PET-OMAD-S (machine-learned potential) predicts that a neutral zirconium vacancy defect in Zr3TiIn3Se8 (R-3m) (30-atom cell, from the pure elements) has a formation energy of 2.7 eV.
r²SCAN+rVV10 gives a (11-20)-oriented ScMoC2 surface (P63/mmc) (4.7 Å film) a vacuum work function of 3.9 eV.
sX-LDA gives BaPtZn (P63/mmc) a N(E) within ~0.4 eV of E_F of 0.366 states/eV per atom.
HSE12s gives Ti substituting for Zr (8-fold site) in Zr5Ga3 (P63/mcm) (1 in 20) a N(E) within ~0.4 eV of E_F of 0.684 states/eV per atom.
r2SCAN predicts that Fr2PoCl4Br2 (I4/mmm) has a harmonic average of the effective mass of holes over crystal directions of 1.889 mₑ.
r2SCAN gives Ca2AgSbS4 (P2/m) an atomic volume of 22 A^3/atom.
r2SCAN gives niobium on the vanadium site in VGa2O4 (Imma) (1 in 4) an electron spin polarization in an energy window around E_F of -53.04 %, a net spin magnetic moment per cell of 0.413 μ_B and a largest local spin magnetic moment μ_spin of 2.260 μ_B.
r2SCAN predicts that a (010)-oriented CrMoAs2 surface (Pmc21) (18.7 Å film) has a vacuum work function of 3.4 eV.
r2SCAN gives the (010) surface of AuSb (Pnma) (7.6 Å film) a N(E) within ~0.4 eV of E_F of 0.419 states/eV per atom.
PBEsol predicts that Ir substituting for Ge in Ti4Co7Ge6 (Im-3m) (1 in 12) has a substitution energy of 1.0 eV.
r2SCAN gives a (001)-oriented TiCuSb surface (I4/mmm) (20.1 Å film) an avg. NN distance r_NN of 2.724 Å, a film thickness measured between the outermost atomic centers of 17.79 Å and a shortest interatomic distance of 2.699 Å.
PBEsol predicts that a (101)-oriented Rb2OsO4 surface (I-42m) (10.2 Å film) has an ionization potential (IP) of 4.4 eV.
LDA gives the (010) surface of Pt6Cu5Al (Cmmm) (17.6 Å film) (remark: doubtful: it includes the strain energy of another functional's geometry) a specific surface energy of 2.5 J/m^2.
HSE06 gives the (110) surface of HgZn2S3 (P21) (11.4 Å film) an E_vac − E_CBM of 4.0 eV.
r2SCAN predicts that the (11-20) surface of Co3PtNi2 (P3m1) (7.7 Å film) has a specific surface energy of 2.1 J/m^2.
MS0 predicts that Sc3Ti3FeBi2 (P-62m) has a N(E) within ~0.4 eV of E_F of 0.771 states/eV per atom, an electron spin polarization in an energy window around E_F of 6.86 % and a largest local spin magnetic moment μ_spin of 1.981 μ_B.
r²SCAN+SOC predicts that a neutral In vacancy (11-fold site) in LaAgIn5 (P4/mmm) (28-atom cell) has a N(E) within ~0.4 eV of E_F of 0.434 states/eV per atom.
rVV10 predicts that tin on the aluminum site in Pu3Al (P4mm) (1 in 8) has a N(E) within ~0.4 eV of E_F of 2.338 states/eV per atom, a net spin magnetic moment per cell of 0.032 μ_B and a largest local spin magnetic moment μ_spin of 3.832 μ_B.
PBEsol gives Ti3Ni3GeSi2 (P-62m) an elastic tensor component C33 of 283.1 GPa, an elastic tensor component C44 of 129.1 GPa, a Poisson's ratio from the Hill-averaged bulk and shear moduli of 0.275, a longitudinal sound velocity v_l (polycrystalline) of 7.003 km s⁻¹, a transverse elastic wave velocity in the polycrystal of 3.902 km s⁻¹ and an elastic Debye temperature θ_D of 549.4 K.
PBEsol predicts that the (010) surface of Ag2CdGeSe3Te (Cm) (8.4 Å film) has a specific surface energy of 0.3 J/m^2.
r²SCAN+SOC gives ZrSn3S5BrTe2 (P1) (middle pair) (remark: doubtful: it includes the strain energy of another functional's geometry) a pair binding energy (negative = bound) of -0.300 eV.
HSE06 gives a neutral chlorine vacancy defect in Li2TlBiCl6 (R-3) (30-atom cell) a calculated maximum gap around the Fermi energy of 1.777 eV, a calculated ε(lowest unoccupied) − ε(highest occupied) of 1.699 eV, a net spin magnetic moment per cell of 1 μ_B and a largest local spin magnetic moment μ_spin of 0.381 μ_B.
r2SCAN gives a neutral Co vacancy in Co2PtNi2Al3 (Cmmm) (32-atom cell) a N(E) within ~0.4 eV of E_F of 0.541 states/eV per atom, an electron spin polarization in an energy window around E_F of -28.06 %, a net spin magnetic moment per cell of 9.28 μ_B and a largest local spin magnetic moment μ_spin of 1.358 μ_B.
HSE06 predicts that a neutral B interstitial in NbRh2Cu (P4/mmm) (32-atom cell, from the pure elements) (remark: doubtful: it includes the strain energy of another functional's geometry) has a formation energy of 1.1 eV.